DFT results

According to r²SCAN+rVV10, W4Se3Te5 (Cm) has a mean W-site bond distance (CN = 6) of 2.656 angstrom.

At the r²SCAN+D3(BJ) level, monoclinic NbWSe4 (No. 6) shows a mean W-site bond distance (CN = 6) of 2.542 angstrom.

According to r²SCAN+rVV10, monoclinic SnWS2Se2 (No. 12) has a mean W-site bond distance (CN = 6) of 2.469 angstrom.

According to rev-vdW-DF2, W2VS3Se3 (Cm) has a mean W-site bond distance (CN = 6) of 2.493 angstrom.

According to r²SCAN, MoWFe2As4 (Pm) has a mean W-site bond distance (CN = 6) of 2.556 angstrom.

According to r²SCAN+rVV10, monoclinic WPd2Se6 (No. 12) has a mean W-site bond distance (CN = 6) of 2.527 angstrom.

According to rev-vdW-DF2, monoclinic WSn3S3Se5 (No. 6) has a mean W-site bond distance (CN = 6) of 2.489 angstrom.

At the r²SCAN+D3(BJ) level, monoclinic Nb2WTe6 (No. 12) shows a mean W-site bond distance (CN = 6) of 2.805 angstrom.

According to GGA-PBEsol, SrWF6 (C2/m) has a mean W-site bond distance (CN = 6) of 1.973 angstrom.

According to r²SCAN+rVV10, WPtSe4 (C2/m) has a mean W-site bond distance (CN = 6) of 2.538 angstrom.

According to GGA-PBEsol, monoclinic HfW2N3 (No. 11) has a mean W-site bond distance (CN = 6) of 2.194 angstrom.